Computed values

formula	space group	system	method	remark	result	measured
rhombohedral Na2SnTeO6	R-3	-	MACE-MPA-0 (machine-learned potential)	-	elastic constant C11 246.9 GPa; elastic constant C12 86.78 GPa; elastic constant C13 72.25 GPa; elastic constant C33 213.4 GPa; elastic constant C44 -27.45 GPa	-
cubic MgLaCu2	Fm-3m	(111)-plane biaxial strain: +2.4%	PET-OMAD-S (machine-learned potential)	-	lowest optical phonon at the zone centre (negative if imaginary) 53.98 cm⁻¹	-
trigonal Ti3MoAl2C2	P3m1	-	PET-OMat-S (machine-learned potential)	-	shear modulus (Hill average) 112.9 GPa; Young's modulus (Hill average) 269.9 GPa; elastic constant C11 290.0 GPa; elastic constant C12 73.64 GPa; elastic constant C13 71.73 GPa; elastic constant C33 314.9 GPa	-
SrRh2B2N	I4/mmm	at 10 GPa	hybrid DFT (HSE06)	-	lowest optical phonon at the zone centre (negative if imaginary) 137.5 cm⁻¹	-
Zr2SSeTe2	Pm	-	rVV10	-	bulk modulus 31 GPa	-
monoclinic copper gallium sulfide (CuGaS2)	Cc	-	DFT (r2SCAN)	-	density 4.407 g/cm³; lattice constant a 7.525 Å; lattice constant b 7.523 Å; lattice constant c 6.462 Å; β of the conventional cell 125.6 °	CuGaS2 (chalcopyrite, I-42d): density 4.38 g/cm³ (298 K)
orthorhombic MgCdSSe	Pmm2	(010)-plane biaxial strain: +1.6%	PET-MAD-S 1.6+D3(BJ) (machine-learned potential)	-	mean lattice thermal conductivity at 300 K 9.610 W/(m K); mean lattice thermal conductivity at 300 K with a single isotope of each element 10.03 W/(m K)	-
monoclinic GeTiO4	Cc	-	HSE12	without LO-TO splitting	highest zone-center phonon 1065 cm⁻¹	-
cubic Ba2RuZnO6	Fm-3m	-	MACE-MPA-0 (machine-learned potential)	not the ground state	volume 14 Å³ per atom	-
rhombohedral In6GaAs7	R3m	-	DFT (r2SCAN)	without LO-TO splitting	highest zone-center phonon 253 cm⁻¹	-
Y6AlGaSe4	C2/m	-	DFT (r2SCAN)	-	lattice constant a 7.083 Å; lattice constant b 12.76 Å; lattice constant c 7.091 Å; density 5.259 g/cm³; mean distance to the nearest neighbour 2.900 Å; β of the conventional cell 111.2 °	-
orthorhombic Zr2AuGa	Cmmm	-	MS-PBEl	-	density of states within about 0.2 eV of the Fermi level 0.764 states/eV per atom; mean Fermi velocity 4.462 10⁵ m/s	-
rhombohedral ScSb3SeTe5	R3m	-	rVV10	-	calculated smallest direct gap 0.221 eV	-
orthorhombic Mo2AlRh	Pmm2	-	DFT (PBEsol)	-	formation energy -0.2 eV per atom	-
monoclinic Bi2Si2O7	C2/m	-	MACE-MPA-0 (machine-learned potential)	-	formation energy -2.3 eV per atom	-
Al4PAs2Sb	Pmm2	-	r2SCAN+D3(BJ)	-	calculated smallest direct gap 1.103 eV	-